First-principles data

Formula  Symmetry  System  Method  Remark  Formation energy [eV]
MgLa₂Al  P4/mmm  neutral Mg on the Al site (Mg_Al), supercell size: 32 atoms, reference: pure elements  PET-OMat-S (machine-learned potential)  -  0.43
NbMo₂ReS₈  Pmm2  neutral Mo-site vacancy (V_Mo) (site 1 of 2), supercell size: 24 atoms, reference: pure elements  rVV10  -  4.74
ordered In₀.₇₅Al₀.₂₅P₀.₇₅As₀.₂₅  Pmm2  neutral As-site vacancy (V_As), supercell size: 32 atoms, reference: pure elements  r2SCAN+D4  -  2.65
Ti4IrRh  P4/mmm  neutral Rh-on-Ir antisite, 24-atom cell, from the pure elements  DFT-LDA  doubtful: it includes the strain energy of another functional's geometry  0.29
La2IrPt3Ga4  P-4m2  neutral Ga interstitial, 30-atom cell, from the pure elements  PET-OMAD-S (machine-learned potential)  -  1.48
RuIn₂  P4/mmm  neutral Ru-site vacancy (V_Ru), In-rich limit, 24-atom supercell  AM05  doubtful: it includes the strain energy of another functional's geometry  0.33
Ta₄NbMo₃  Pmmm  neutral Nb-site vacancy (V_Nb), supercell size: 32 atoms, reference: pure elements  HSE06 hybrid DFT  doubtful: it includes the strain energy of another functional's geometry  3.41
ZrPd2Sb  P63/mmc  neutral Pd vacancy, 32-atom cell, from the pure elements  DFT (PBEsol)  -  1.12
Y₄AsPSe₂  P2/m  neutral Se on the As site (Se_As), supercell size: 32 atoms, reference: pure elements  r2SCAN meta-GGA  -  -0.30
Mo2STe3  P-6m2  neutral S-on-Mo antisite (site 2 of 3), 36-atom cell, from the pure elements  r2SCAN+rVV10  -  3.91
ordered Cd₀.₈Hg₀.₂S₀.₄Se₀.₆  Cm  neutral Se-site vacancy (V_Se) (next to 4 Cd), supercell size: 30 atoms, reference: pure elements  DFT (PBEsol)  -  2.63
SrSnSeTe  Pmm2  neutral Sn-on-Te antisite, 32-atom cell, from the pure elements  r2SCAN meta-GGA  doubtful  2.84
ordered W₁.₅Mo₀.₅CuAl₅  P4/mmm  neutral W-site vacancy (V_W) (next to 8 Al and 4 Cu), supercell size: 32 atoms, reference: pure elements  DFT (PBEsol)  -  1.83
HfSe  P6₃/mmc  neutral Se-site vacancy (V_Se), Se-rich limit, 36-atom supercell  r2SCAN meta-GGA  -  3.93
LaPt₆Ge₃Si  P6̄m2  neutral Ge-site vacancy (V_Ge), supercell size: 33 atoms, reference: pure elements  r2SCAN+SOC  doubtful: it includes the strain energy of another functional's geometry  1.13
TaNb₂WSe₈  Pmm2  neutral Nb-site vacancy (V_Nb) (site 1 of 2), supercell size: 48 atoms, reference: pure elements  r2SCAN+SOC  doubtful: it includes the strain energy of another functional's geometry  4.53
Chevrel-phase KMo₆S₈  -  neutral interstitial H (Hᵢ), supercell size: 30 atoms, reference: pure elements  HSE06 hybrid DFT  doubtful: it includes the strain energy of another functional's geometry  -0.12
Sn4S3SeTe4  P3m1  neutral Te vacancy (site 1 of 4), 36-atom cell, from the pure elements  r2SCAN+D3(BJ)  doubtful: the cells may differ in a second way, such as a distortion that only some of them made, so their differences needn't come from the stated change  0.46
MgLaSn  I4/mmm  neutral interstitial O (Oᵢ), supercell size: 30 atoms, reference: pure elements  MS-B86bl  doubtful: it includes the strain energy of another functional's geometry  -4.41
HfTaNb  P3m1  neutral Nb vacancy, 27-atom cell, from the pure elements  r2SCAN+SOC  doubtful: it includes the strain energy of another functional's geometry  2.37
Zr2CN  P3m1  neutral C vacancy (site 3 of 3), 36-atom cell, from the pure elements  DFT-LDA  doubtful: it includes the strain energy of another functional's geometry  1.42
KMnSbI6  P312  neutral I vacancy, 27-atom cell, from the pure elements  DFT (PBEsol)  -  2.07
Nb₂PtPd₉  P4/mmm  neutral Pd-site vacancy (V_Pd) (site 3 of 4), supercell size: 24 atoms, reference: pure elements  rev-vdW-DF2  doubtful: it includes the strain energy of another functional's geometry  2.12
Ni3Au2CuSn6  P-31m  neutral Au interstitial, 36-atom cell, from the pure elements  HSE06 hybrid DFT  doubtful: it includes the strain energy of another functional's geometry  -0.03
TaTi₂C₂Si  P3̄m1  neutral Ti on the Si site (Ti_Si), supercell size: 48 atoms, reference: pure elements  r2SCAN+SOC  doubtful: it includes the strain energy of another functional's geometry  1.39
PuO  R-3m  neutral Pu vacancy, 28-atom cell, Pu-rich  r2SCAN meta-GGA  doubtful  2.77
SrMg4Zn  Pmma  neutral Sr vacancy, 48-atom cell, from the pure elements  BEEF-vdW  doubtful: it includes the strain energy of another functional's geometry  1.97
ordered Cd₀.₆₂₅Zn₀.₃₇₅S₀.₈₇₅Se₀.₁₂₅  P3m1  neutral Cd-site vacancy (V_Cd) (site 3 of 5), supercell size: 48 atoms, reference: pure elements  r2SCAN meta-GGA  -  4.29
MgRuIrGe  F4̄3m  neutral Ir on the Ru site (Ir_Ru), supercell size: 32 atoms, reference: pure elements  PET-OMAD-S (machine-learned potential)  -  -0.29
Mg₃Cd₃S₂Se₄  P3m1  neutral Se self-interstitial (Seᵢ), supercell size: 36 atoms, reference: pure elements  HSE06 hybrid DFT  -  1.52
Ti₅Al₂CN₂  R3̄m  neutral Ti-site vacancy (V_Ti) (next to 3 C), supercell size: 40 atoms, reference: pure elements  r2SCAN meta-GGA  -  5.77
Hf2TiNbSi8  C222  neutral Hf-on-Si antisite (next to 3 Hf, 1 Nb, 9 Si and 1 Ti), 36-atom cell, from the pure elements  rev-vdW-DF2  doubtful: it includes the strain energy of another functional's geometry  1.29